Simulation summary

formula  symmetry  method  result
Y8Ag2Ga  No. 12  r²SCAN  field gradient Vzz (Ag) -10.3 ×10²¹ V/m²; field gradient's asymmetry (Ag) 0.54; field gradient Vzz (Ga) 1.56 ×10²¹ V/m²; field gradient's asymmetry (Ga) 0.96; quadrupole coupling size (Ga) 6.46 MHz; highest NQR line (Ga) 3.69 MHz
CuGe2Te4  No. 111  r2SCAN+rVV10  field gradient Vzz (Cu) -0.68 ×10²¹ V/m²; field gradient's asymmetry (Cu) 0.00; quadrupole coupling size (Cu) 3.62 MHz; highest NQR line (Cu) 1.81 MHz; field gradient Vzz (Ge) -0.56 ×10²¹ V/m²; field gradient's asymmetry (Ge) 0.30
hexagonal osmium diboride  -  r²SCAN  field gradient Vzz (B) -0.42 ×10²¹ V/m²; field gradient's asymmetry (B) 0.00; quadrupole coupling size (B) 0.414 MHz; highest NQR line (B) 0.207 MHz
Y3Rh4B4C3  I4/mmm  r²SCAN  field gradient Vzz (Rh) 9.37 ×10²¹ V/m²; field gradient's asymmetry (Rh) 0.03